Calculated properties

DFT (PBE) gives the neutral O interstitial in LuTiSi (P4/nmm, No. 129) (24-atom cell) a density of states within about 0.4 eV of the Fermi level of 0.808 states/eV per atom. r²SCAN+rVV10 predicts that Cl substituting for S (next to 3 W) in ordered W0.5Mo0.5S2 (P-6m2, No. 187) (1 in 16) (remark: doubtful) has a net spin moment of the cell of 0.164 μB and a largest spin moment on one atom of 0.042 μB. DFT (LDA) gives the (001) surface of rutile TiO2 (P42/mnm) (5.8 Å film) a mean distance to the nearest neighbour of 1.779 Å, a distance between the film's outermost nuclei of 4.574 Å and a shortest distance between two atoms of 1.758 Å. DFT (PBEsol) gives the ordered Hf0.5Ti0.5O2 (010) surface (Pc, No. 7) (15.8 Å film) a calculated band gap of 3.12 eV. Measurements on Hf0.5Ti0.5O2 (orthorhombic, Pbcn) find an optical gap of 3.42 eV (nanostructure, nanocrystalline sputtered film, allowed indirect transition, optical transmission). DFT (PBE) predicts that Hf2Zr2CN3 (Imm2, No. 44) has a density of states within about 0.4 eV of the Fermi level of 0.246 states/eV per atom. PW91 predicts that the CdSb-type ZnAs (010) surface (7.3 Å film) has an electron affinity of 3.87 eV. DFT (PBE) gives the (010) surface of PtNiGeSi (P21/m) (7.2 Å film) a surface energy of 1.38 J/m2. DFT (PBEsol) predicts that the ZnSnN2 (11-20) surface (P-6m2, No. 187) (5.4 Å film) has a density of states within about 0.2 eV of the Fermi level of 0.313 states/eV per atom. hybrid DFT (HSE06) gives a sheet of Ga6Te2SeS3 (remark: doubtful: it includes the strain energy of another functional's geometry) an energy of mixing from Ga3TeSe2 and Ga3TeS2 as such sheets of 0.589 meV/atom. DFT (PBE) predicts that the InGa2P2As (100) surface (Imm2, No. 44) (6.1 Å film) has a surface energy of 0.63 J/m2. r²SCAN+D3(BJ) predicts that a sheet of GaTeCl (Pnnm) (1 layer) has a mean distance to the nearest neighbour of 2.326 Å, a height between the outermost atoms of 5.239 Å, a lattice constant a of 4.097 Å and a lattice constant b of 5.824 Å. SevenNet-l3i5 (machine-learned potential) gives S substituting for C (site 1 of 3) in Zr3C2N (P-31m, No. 162) (1 in 12) a substitution energy of -1.41 eV. DFT (r2SCAN) gives AgMnPO4 (P-1, No. 2) (remark: doubtful) a calculated widest gap near the Fermi level of 1.359 eV and a calculated gap between filled and empty levels of 1.359 eV. DFT (PBEsol) predicts that InNbO4 (P2/c, No. 13) has a calculated band gap of 3.22 eV. PBE+rVV10L predicts that a two-dimensional crystal of TiSnS2Se2 (Pm, No. 6) (2 layers) (remark: doubtful) has a work function of 5.77 eV. DFT (PBEsol) predicts that the Hf2CO (10-10) surface (R-3m, No. 166) (5.6 Å film) has a work function of 4.07 eV. optB88-vdW predicts that the rock salt ZrC (001) surface (18.8 Å film) has a density of states within about 0.2 eV of the Fermi level of 0.137 states/eV per atom. hybrid DFT (HSE06) predicts that a neutral Hf self-interstitial in ordered Hf0.5Zr0.25Ti0.25O2 (Pm, No. 6) (24-atom cell) has a calculated widest gap near the Fermi level of 3.580 eV and a calculated gap between filled and empty levels of 1.014 eV. DFT (PBE) predicts that a sheet of Sn2Pt2S3Se5 (remark: doubtful) has an electron affinity of 4.48 eV. r²SCANh predicts that ordered ZnIn0.5Al1.5O4 (Cm, No. 8) has a calculated widest gap near the Fermi level of 3.560 eV and a calculated gap between filled and empty levels of 3.560 eV. HSE06@PBE gives ordered Cd0.25Hg0.25Zn0.5S (P3m1, No. 156) a calculated widest gap near the Fermi level of 1.730 eV and a calculated gap between filled and empty levels of 1.730 eV. PET-OMat-S (machine-learned potential) predicts that Co3Ge2S2 (R-3m) has an elastic constant C44 of 71.07 GPa and a highest zone-centre vibration of the computed cell of 440.0 cm⁻¹. DFT (PBE) predicts that the rock salt AlN (110) surface (4.3 Å film) has an electron affinity of 4.36 eV. In experiments on AlN (phase not stated), the electron affinity is 1.9 eV (clean surface, approximate). DFT (PBE) gives a neutral N vacancy (site 4 of 4) in GeSi2N4 (P21/m) (28-atom cell) a mean outward shift of the defect site's first shell of neighbours of -0.051 Å and a largest shift of a host atom of 0.134 Å. DFT (PBE) predicts that a neutral Ir self-interstitial in Rb2IrF6 (P-3m1, No. 164) (27-atom cell, from the pure elements) has a defect formation energy of 3.04 eV. DFT (PBEsol) predicts that a neutral Ge-on-Ti antisite (site 2 of 2) in GeTi2VO8 (Cmm2) (24-atom cell) has a net spin moment of the cell of 1.992 μB and a largest spin moment on one atom of 0.890 μB. DFT (LDA) gives the D0a MoNi3 (100) surface (8.3 Å film) a calculated band gap of 0.00 eV. MACE-MPA-0 (machine-learned potential) gives TiCoNiAl (P4mm, No. 99) a lowest optical phonon at the zone centre (negative if imaginary) of 165.2 cm⁻¹. rev-vdW-DF2 predicts that a (10-10)-oriented slab of ZrN (about 8 Å thick, with Nb for the outermost Zr) has a density of states within about 0.2 eV of the Fermi level of 0.407 states/eV per atom. DFT (LDA) gives the LiBeAs (100) surface (P4/nmm, No. 129) (9.4 Å film) a calculated band gap of 1.04 eV. DFT (PBE) gives a two-dimensional crystal of SnBiSbTe4 a lattice constant a of 4.412 Å and a height between the outermost atoms of 11.22 Å. revPBE predicts that LiZn (Pm-3m) has a calculated band gap of 0.00 eV.